First-principles data

1. GaCuLa (space group P31m, trigonal): HSE06 hybrid DFT density of states N(E) averaged over approximately E$_F$ ± 0.4 eV 0.475 states/eV per atom
2. La2AgAl7 (space group P4mm), neutral Al vacancy (site 4 of 5), 40-atom cell: HSE06 hybrid DFT density of states N(E) averaged over approximately E$_F$ ± 0.4 eV 0.269 states/eV per atom
3. Mo$_4$TaCN$_4$ (space group P3m1, trigonal): r2SCAN+rVV10 density of states N(E) averaged over approximately E$_F$ ± 0.4 eV 0.392 states/eV per atom
4. Pd6Ag5Bi (space group Cmmm): r2SCAN meta-GGA density of states N(E) averaged over approximately E$_F$ ± 0.4 eV 0.306 states/eV per atom
5. BaPt3As (space group C2/c), Au substituting for Pt (9-fold site), 1 in 18: r2SCAN meta-GGA density of states N(E) averaged over approximately E$_F$ ± 0.4 eV 0.458 states/eV per atom
6. Hf3Zn3N (space group Fd-3m), Y substituting for Hf, 1 in 12: HSE06 hybrid DFT (remark: doubtful: the average over energy may be far from the value at the Fermi level itself, and can even change the other way) density of states N(E) averaged over approximately E$_F$ ± 0.4 eV 0.478 states/eV per atom
7. In$_2$Mg$_2$Ca$_2$Ba (space group R-3m, rhombohedral), tin-for-indium substitution, substituted fraction x = 1/8: r2SCAN+SOC density of states N(E) averaged over approximately E$_F$ ± 0.4 eV 0.449 states/eV per atom
8. NbCoCu (space group Amm2), Mn substituting for Co (6-fold site), 1 in 12: BEEF-vdW density of states N(E) averaged over approximately E$_F$ ± 0.4 eV 1.263 states/eV per atom, spin polarization near the Fermi level -4.53 %, M$_{tot}$ per cell 13.74 μB, max. atomic spin moment m$_s$ 2.623 μB
9. TaYN$_2$ (space group P6$_3$/mmc, hexagonal), lutetium-for-yttrium substitution, substituted fraction x = 1/8: r2SCAN meta-GGA density of states N(E) averaged over approximately E$_F$ ± 0.4 eV 0.034 states/eV per atom
10. Al$_5$Rh$_2$ (space group P6$_3$/mmc, hexagonal), gallium-for-aluminum substitution (next to 6 Al and 6 Rh), substituted fraction x = 1/20: optB88-vdW density of states N(E) averaged over approximately E$_F$ ± 0.4 eV 0.182 states/eV per atom
11. MnCuBaSe$_3$ (space group Cmcm, orthorhombic): GGA-PBEsol density of states N(E) averaged over approximately E$_F$ ± 0.4 eV 0.391 states/eV per atom, spin polarization near the Fermi level 75.61 %, max. atomic spin moment m$_s$ 3.836 μB
12. Co$_2$Ir (space group P-3m1, trigonal): DFT-LDA (remark: not the ground state) density of states N(E) averaged over approximately E$_F$ ± 0.4 eV 1.284 states/eV per atom, spin polarization near the Fermi level -14.80 %, max. atomic spin moment m$_s$ 1.613 μB